crystal  space group  system  theory  remark  ΔE_f [eV]
cubic ScPdCuSn  F4̄3m  neutral antisite Pd on the Cu sublattice, vs. pure elements, 32 atoms/cell  MACE-MPA-0 (machine-learned potential)  -  -1.06
monoclinic AsS (arsenic(II) sulfide)  C2/m  neutral antisite S on the As sublattice, 36-site supercell, μ_As at the As-rich limit  PET-MAD-S 1.6 (machine-learned potential)  doubtful: it includes the strain energy of another functional's geometry  1.79
tetragonal La₂AsSe  P4/mmm  neutral vacancy on the La sublattice (next to 2 As and 4 Se), vs. pure elements, 32 atoms/cell  PET-OMAD-S (machine-learned potential)  -  2.59
tetragonal Y₅SnTe₄  I4/m  neutral H interstitial, vs. pure elements, 30 atoms/cell  PET-OMat-S (machine-learned potential)  -  0.22
cubic CaMgAl₄  F4̄3m  neutral antisite Al on the Mg sublattice, vs. pure elements, 48 atoms/cell  LDA  doubtful: it includes the strain energy of another functional's geometry  0.62
CdGa4Bi4S  Cm  neutral Bi vacancy (site 3 of 4), 30-atom cell, from the pure elements  LDA  doubtful: it includes the strain energy of another functional's geometry  1.88
CoPt4Ni3Si8  Pm  neutral Pt vacancy (site 1 of 4), 32-atom cell, from the pure elements  r2SCAN  -  2.29
SnSi11  C222  neutral Li interstitial, 48-atom cell, Si-rich  PET-OMat-S (machine-learned potential)  -  0.03
tetragonal RuRh₅Pd₂  I4/mmm  neutral vacancy on the Pd sublattice, vs. pure elements, 32 atoms/cell  LDA  doubtful: it includes the strain energy of another functional's geometry  2.29
Y3Ir2NiAl3  P31m  neutral Al interstitial, 27-atom cell, from the pure elements  r2SCAN  -  2.30
cubic MgScNi₄  F4̄3m  neutral vacancy on the Mg sublattice, vs. pure elements, 24 atoms/cell  PBEsol  -  2.06
tetragonal La₂Au₃AgAl₄  P4̄m2  neutral vacancy on the Al sublattice (site 1 of 3), vs. pure elements, 30 atoms/cell  SevenNet-l3i5 (machine-learned potential)  -  1.55
hexagonal MoP (molybdenum monophosphide)  P6₃/mmc  neutral vacancy on the Mo sublattice, (0001) biaxial strain ε = +1%, 36-atom cell, P-rich limit  PET-OMAD-S (machine-learned potential)  -  0.29
Hf3NbS8  P-3m1  neutral S interstitial, 36-atom cell, from the pure elements  rVV10  -  1.53
hexagonal CsIrS₂  P6₃/mmc  neutral vacancy on the S sublattice, vs. pure elements, 32 atoms/cell  LDA  doubtful: it includes the strain energy of another functional's geometry  3.89
tetragonal ZrNbGe₂Sb₂  P4mm  neutral vacancy on the Zr sublattice, vs. pure elements, 24 atoms/cell  r2SCAN  -  4.00
trigonal HfTaS₂Te₂  P3m1  neutral Ta self-interstitial, vs. pure elements, 24 atoms/cell  r²SCAN+rVV10  doubtful: it includes the strain energy of another functional's geometry  0.46
3C-BaOsO₃  -  neutral vacancy on the Os sublattice, vs. pure elements, 35 atoms/cell  PBEsol  doubtful  -2.23
cubic TlPdF₃  Pm3̄m  neutral vacancy on the Pd sublattice, vs. pure elements, 40 atoms/cell  SevenNet-0 (machine-learned potential)  -  -0.71
Sn2Si6C7Ge  Cm  neutral C vacancy (site 4 of 7), 32-atom cell, from the pure elements  PBEsol  -  0.80
monoclinic Sn₂Ge₃Si₇  Pm  neutral vacancy on the Si sublattice (site 1 of 7), vs. pure elements, 24 atoms/cell  SCAN  doubtful: it includes the strain energy of another functional's geometry  2.29
hexagonal YNiP  P6₃/mmc  neutral vacancy on the P sublattice, vs. pure elements, 36 atoms/cell  MACE-MPA-0 (machine-learned potential)  -  4.21
MgCdSSe  Pm  neutral Cd vacancy (next to 1 S and 3 Se), 32-atom cell, from the pure elements  vdW-DF-cx  doubtful: it includes the strain energy of another functional's geometry  3.69
hexagonal TiPdGe  P6̄m2  neutral antisite Ti on the Pd sublattice, vs. pure elements, 36 atoms/cell  PET-OMat-S (machine-learned potential)  -  1.04
trigonal RuCu₈Al₃  P3m1  neutral antisite Al on the Cu sublattice (site 2 of 8), vs. pure elements, 36 atoms/cell  BEEF-vdW  doubtful: it includes the strain energy of another functional's geometry  -0.36
monoclinic PtPdTe₂Se₂  Pc  neutral vacancy on the Pt sublattice, vs. pure elements, 24 atoms/cell  HSE06  doubtful: it includes the strain energy of another functional's geometry  0.35
ordered W₀.₅Mo₀.₅S₁.₅Se₀.₅  -  neutral antisite S on the W sublattice in a sheet, vs. pure elements, 36 atoms/cell  HSE06  -  6.66
trigonal BaGaAl  P3m1  neutral Ba self-interstitial, vs. pure elements, 54 atoms/cell  PBEsol  -  1.46
MgSiO3  Imm2  neutral Mg-on-Si antisite (site 1 of 2), 30-atom cell, from the pure elements  HSE06  doubtful: it includes the strain energy of another functional's geometry  6.64
Cd4ZnSSe4  R3m  neutral Cd vacancy (site 4 of 4), 30-atom cell, from the pure elements  r2SCAN  -  4.26
tetragonal Fe₉Co₂Pt  P4/mmm  neutral vacancy on the Co sublattice, vs. pure elements, 24 atoms/cell  HSE06  doubtful: it includes the strain energy of another functional's geometry  2.55
Sc6RuBi2  P-62m  neutral Ru-on-Bi antisite, 27-atom cell, from the pure elements  r²SCAN+SOC  doubtful: it includes the strain energy of another functional's geometry  1.22